Calculated properties

compound, system, method, remark, result
interstitial oxygen close to the interface between Al2O3 and GaN(0001), "3.1 Å into the amorphous Al2O3 from interface 1, the Ga face, (0001), of GaN against Al2O3, bonded to 2 Al + 1 O at charge 0, bonded to 3 Al at charge -2", HSE, one site in one model, "net spin moment (charge state 0) 0.00 μB; length of the O atom's shortest bond, to O (charge state 0) 1.468 Å; intrinsic atomic orbital (IAO) charge of the O atom (charge state 0) -0.45 e"
V_O–2H complex near the interface of a-HfO2 on a-InGa3Zn2O8, "in the amorphous InGa3Zn2O8, 2.5 Å away from interface 1", HSE, one site in one model, net spin moment (charge state +2) 0.00 μB
O interstitial near the amorphous Al2O3/amorphous InGa3Zn2O8 interface, "d = 2.9 Å from interface 2 into a-Al2O3, bonding: 4 Al (q = +2), 3 Al (q = -2)", HSE, one site in one model, "net spin moment (charge state 0) 0.00 μB; length of the O atom's shortest bond, to O (charge state 0) 1.419 Å; intrinsic atomic orbital (IAO) charge of the O atom (charge state 0) -0.43 e"
H interstitial near the amorphous HfO2/amorphous InGaZnO4 interface, "1.0 Å deep in the amorphous InGaZnO4 measured from interface #2, number of bonds: 1 to O for charge +1 e, 1 to Hf and 2 to Zn for charge -1 e", HSE, one site in one model, "net spin moment (charge state -1) 0.00 μB; length of the H atom's shortest bond, to Zn (charge state -1) 1.72 Å; intrinsic atomic orbital (IAO) charge of the H atom (charge state -1) -0.56 e"
H interstitial near the amorphous SiO2/amorphous InGaZnO4 interface, "5.3 Å inside a-InGaZnO4 from interface 1, coordinated by 1 O (q = +1) or 1 Ga (q = -1)", HSE, one site in one model, "net spin moment (charge state -1) 0.00 μB; length of the H atom's shortest bond, to Ga (charge state -1) 1.613 Å; intrinsic atomic orbital (IAO) charge of the H atom (charge state -1) -0.21 e"
Pb on W's site in free-standing monolayer 2H-WS2, -, HSE, "the same atoms are lower as another defect; the spin is unsure; such sites, shapes and spins missed their lab check", net spin moment (charge +1) 3 μB; net spin moment (charge 0) 2 μB
carbon substituting for silicon with added hydrogen close to the interface of SiO2 with the (0001) and (000-1) faces of 4H-SiC, "at a depth of 0.8 Å in 4H-SiC, measured from interface 1 between its Si face (0001) and SiO2", HSE, one site in one model; the passivant doesn't stay bonded at the defect; its depth differs with its charge, net spin moment (charge state +3) 0.00 μB
Mg_i in amorphous Si2N2O, "charge state 0, averaged over the lowest-energy site in each cell", r²SCAN, a learned potential made the glass; the guest binds to a flaw of the glass in some cells, net spin moment 0 μB
interstitial hydrogen near the interface between SiO2 and Si(110), "Δz = 7.5 Å into Si from interface 2, 2 Si bonded in the +1 state, 1 Si in the -1 state", HSE, one site in one model, "net spin moment (charge state -1) 0.00 μB; length of the H atom's shortest bond, to Si (charge state -1) 1.697 Å; intrinsic atomic orbital (IAO) charge of the H atom (charge state -1) -0.24 e"
S-site Te in free-standing GaS single layer, -, HSE, "such sites, shapes and spins missed their lab check", "net spin moment (charge -2) 0.0 μB; distance from the Te atom to its nearest neighbour, Ga (charge -2) 2.63 Å; Bader charge of the Te atom (charge -2) -0.55 e"
interstitial hydrogen near the interface between Si4O5N2 and Si(001), "4.3 Å inside a-Si4O5N2 from interface 1, coordinated by 1 N (q = +1) or 1 Si (q = -1)", HSE, one site in one model, "net spin moment (charge state 0) 1 μB; intrinsic atomic orbital (IAO) charge of the H atom (charge state 0) 0.01 e; largest Hirshfeld spin of one atom, on H (charge state 0) 0.79 μB"
Ga dangling bond (backed by three N) with added H near the interface of SiO2 on the polar faces of Al0.25Ga0.75N, "cation-polar (0001) Al0.25Ga0.75N/SiO2 interface #1, site 0.5 Å into Al0.25Ga0.75N", HSE, one site in one model, "net spin moment (charge state +1) 1 μB; largest Hirshfeld spin of one atom, on Ga (charge state +1) 0.46 μB"
interstitial H near the interface of amorphous Al2O3 on amorphous InGaZn4O7, "0.8 Å into the amorphous Al2O3 from interface 1, bonded to 1 O at charge +1, bonded to 1 Ga at charge -1", HSE, one site in one model, "net spin moment (charge state +1) 0.00 μB; length of the H atom's shortest bond, to O (charge state +1) 0.968 Å; intrinsic atomic orbital (IAO) charge of the H atom (charge state +1) 0.40 e"
free-standing monolayer h-BN with a single B vacancy, in a periodic sheet of 71 atoms, r²SCAN+rVV10, -, net spin moment 1 μB; size of the largest atomic moment that opposes the main one (in its PAW sphere) 0.55 μB; size of the largest atomic moment (in its PAW sphere) 0.61 μB; radius of the widest straight channel through the sheet (to the nuclei) 1.55 Å; out-of-plane buckling 0.58 Å
N-decorated O vacancy near the interface of amorphous HfO2 on amorphous In2O3, "in the amorphous HfO2, 5.4 Å away from interface 1", HSE, one site in one model, "net spin moment (charge state -1) 0.00 μB; length of the N atom's shortest bond, to Hf (charge state -1) 1.951 Å; intrinsic atomic orbital (IAO) charge of the N atom (charge state -1) -0.81 e"
Se monovacancy in free-standing puckered SnSe monolayer, -, HSE, "such sites, shapes and spins missed their lab check", net spin moment (charge +2) 0.0 μB; net spin moment (charge +1) 1 μB; net spin moment (charge 0) 0.0 μB; net spin moment (charge -1) 1 μB; net spin moment (charge -2) 0.0 μB
O interstitial near the amorphous HfO2/amorphous In3GaZn2O8 interface, "2.8 Å deep in the a-HfO2 layer measured from interface 1, with bonds to 3 Hf and 1 O when charged +2, and to 3 Hf when charged -2", HSE, one site in one model; the defect moves or rebonds away from this site, "net spin moment (charge state -2) 0.00 μB; length of the O atom's shortest bond, to Hf (charge state -2) 2.076 Å; intrinsic atomic orbital (IAO) charge of the O atom (charge state -2) -0.80 e"
N-decorated O vacancy near the interface of amorphous Al2O3 on amorphous InGaZnO4, "in the amorphous InGaZnO4, 6.4 Å away from interface 1", HSE, one site in one model, "net spin moment (charge state +2) 1 μB; length of the N atom's shortest bond, to O (charge state +2) 1.32 Å; intrinsic atomic orbital (IAO) charge of the N atom (charge state +2) -0.51 e; largest Hirshfeld spin of one atom, on N (charge state +2) 0.60 μB"
lone Ne atom on a substrate-free monolayer of hexagonal BN with one vacant N site, "the relaxed defect's two sides differ, and one is called the upper, in its physisorption well on the upper side", rev-vdW-DF2 on r²SCAN+rVV10 geometries, -, net spin moment 1 μB
substitutional F on the Se sublattice next to an adjacent V_Se in the same Se sublayer of unsupported monolayer 2H-WSe2, -, HSE, "the same atoms are lower as another defect; the spin is unsure; such sites, shapes and spins missed their lab check", net spin moment (charge -1) 2 μB
one C atom on free-standing monolayer h-BN with a divacancy, at the transition state for passing through, rev-vdW-DF2 on r²SCAN+rVV10 geometries, "the top is a crossing of two spin states, not a saddle", net spin moment 2 μB
W on In's site with added H near the interface of amorphous Al2O3 on amorphous In3GaZn2O8, 6.5 Å into the amorphous In3GaZn2O8 from interface 1, HSE, one site in one model, net spin moment (charge state +4) 0.00 μB
"Ge dangling bond with three Ge back-bonds in the near-interface region of Ge(001) covered by GeO2, model 2", 0.0 Å from interface 2 on the Ge side, HSE, one site in one model, "net spin moment (charge state -1) 0.00 μB; length of the Ge atom's shortest bond, to Ge (charge state -1) 2.546 Å; intrinsic atomic orbital (IAO) charge of the Ge atom (charge state -1) -0.08 e"
regular O atom (as a self-trapping site) near the interface of SiO2 on Si3N4, "distance to interface 2 = 1.7 Å, in a-SiO2, Si coordination number 2", HSE, one site in one model, net spin moment (charge state 0) 0.00 μB
V_S+V_S pair on adjacent sites of one surface sublayer in unsupported monolayer 1T-HfS2, -, HSE, "the spin is unsure; such sites, shapes and spins missed their lab check", net spin moment (charge +2) 0.0 μB
In-site Mg in free-standing InSe single layer, -, HSE, "such sites, shapes and spins missed their lab check", "net spin moment (charge +1) 0.0 μB; distance from the Mg atom to its nearest neighbour, Se (charge +1) 2.49 Å; Bader charge of the Mg atom (charge +1) 1.60 e; net spin moment (charge 0) 1 μB; distance from the Mg atom to its nearest neighbour, Se (charge 0) 2.53 Å; Bader charge of the Mg atom (charge 0) 1.57 e"
"near-interfacial V_O in an amorphous HfO2/Al2O3 bilayer, both layers amorphous", "0.5 Å from interface 2 in a-HfO2, coordinated by 1 Al and 3 Hf", HSE, one site in one model, "net spin moment (charge state -1) 1 μB; shortest distance across the vacancy, Al-Hf (charge state -1) 3.02 Å; largest Hirshfeld spin of one atom, on Hf (charge state -1) 0.32 μB"
"near-interfacial V_O in an amorphous Al2O3/SiO2 bilayer, both layers amorphous", "distance to interface 2 = 5.9 Å, in a-SiO2, Si coordination number 2", HSE, one site in one model, "net spin moment (charge state +1) 1 μB; shortest distance across the vacancy, Si-Si (charge state +1) 3.80 Å; largest Hirshfeld spin of one atom, on Si (charge state +1) 0.65 μB"
extra Al atom in amorphous SiOₓ with x = 1.75, "charge: 0, configurational average over supercells", r²SCAN, the glass is a bond-switching model, net spin moment (at the start of migration) 1 μB; distance from Al to its nearest atom (at the start of migration) 1.69 Å; strain energy of the glass (at the start of migration) 11.52 eV
one F atom on free-standing monolayer 1H-MoS2 with O in place of one S of the upper face, translocation transition state, rev-vdW-DF2 on r²SCAN+rVV10 geometries, -, net spin moment 1 μB
a Se vacancy with added 2 H near the interface of amorphous HfO2 on monolayer WSe2, 1.6 Å into the monolayer WSe2 from interface 1, HSE06+D3(BJ), one site in one model, "net spin moment (charge state +1) 1 μB; largest Hirshfeld spin of one atom, on W (charge state +1) 0.74 μB"
interstitial Ga inside the layer in free-standing monolayer GaSe, -, HSE, "the same atoms are lower as another defect; such sites, shapes and spins missed their lab check", net spin moment (charge +1) 0.0 μB; net spin moment (charge 0) 1 μB; net spin moment (charge -1) 0.0 μB